DFT results

Q: What does r2SCAN+rVV10 give for RbCrTi3O8 (rubidium chromium titanium oxide) [P1, No. 1]?
A: The volume is 13.9 Å³/atom.

Q: What does DFT (r2SCAN) give for EuPt2Si2 [P4/nmm]?
A: The volume is 17.8 Å³/atom.

Q: What does DFT (PBE) give for intermetallic Na7Bi2 [Pn-3m, No. 224]?
A: The density is 3.51 g/cm³, the energy above competing phases is 97 meV/atom, the cohesive energy is 1.65 eV/atom and the states at Fermi level is 0.33 per eV per atom.

Q: What does DFT (PBE) give for YbMgSc2O5 (ytterbium magnesium scandium oxide) [Cmcm, No. 63]?
A: The density is 5.82 g/cm³, the energy above competing phases is 19 meV/atom, the cohesive energy is 6.19 eV/atom and the states at Fermi level is 0.21 per eV per atom.

Q: What does DFT (r2SCAN) give for NaLiMn2F6 [Pc]?
A: The net magnetic moment is 0.00 μB/atom.

Task: estimate the DFT (r2SCAN) result for intermetallic Fe2Co [Cmmm, No. 65].
Answer: volume 11.4 Å³/atom

Q: What does DFT (r2SCAN) give for ZnSmPO [R-3m, No. 166]?
A: The volume is 17.2 Å³/atom.

Q: What does r2SCAN+rVV10 give for NaFeO2·H2O [P2_12_12_1, No. 19]?
A: The net magnetic moment is 0.00 μB/atom.

Q: What does DFT (PBE) give for Lu4Ta2O11 (lutetium tantalum oxide) [C2, No. 5]?
A: The net magnetic moment is 0.00 μB/atom.

Task: estimate the rev-vdW-DF2 result for Sc2ZrP2 [P-3m1].
Answer: net magnetic moment 0.00 μB/atom

Task: estimate the hybrid DFT (HSE06) result for intermetallic Rb5AuSn4 [P-1, No. 2].
Answer: calculated band gap 1.32 eV

Task: estimate the r2SCAN+rVV10 result for CdSrSiS4 [Ama2, No. 40].
Answer: volume 23.7 Å³/atom